CaBaF2(11-20) slab (space group R-3m), 10.9 Å film | GAM (remark: doubtful: it includes the strain energy of another functional's geometry) | surface energy: 0.45 J m⁻²
Ta8V (space group I4/mmm), (110) surface, 13.8 Å film | rMS-RPBEl (remark: doubtful: it includes the strain energy of another functional's geometry) | surface energy: 2.41 J m⁻²
Ni2SeTe2(001) slab (space group P-1), 9.9 Å film | r²SCAN | surface energy: 0.05 J m⁻²
NiHfSi(10-11) slab (space group R-3m), 3.5 Å film | r²SCAN | surface energy: 1.96 J m⁻²
NiPt2W(100) slab (space group I4/mmm), 7.6 Å film | HSE (remark: doubtful: it includes the strain energy of another functional's geometry) | surface energy: 2.64 J m⁻²
TiHfSi2O8(010) slab (space group Immm), 9.4 Å film | HSE | surface energy: 1.02 J m⁻²
NiFe2Mn(110) slab (space group P4mm), 6.9 Å film | HSE (remark: doubtful: it includes the strain energy of another functional's geometry) | surface energy: 0.86 J m⁻²
BaNi2Si (space group Pmmn), (100) surface, 10.0 Å film | HSE (remark: doubtful: it includes the strain energy of another functional's geometry) | surface energy: 1.05 J m⁻²